Computed values

crystal  method  remark  forward activation barrier from the adsorbed reactant [eV]
dissociation of SiBrI₃* into SiBrI₂* and I* on the Si-terminated TiSi(210) surface (lattice parameters b < c < a)  RPBE//rev-vdW-DF2  an adsorbate has partly split; it probably has a faster way to split; further bonds break past the saddle  0.18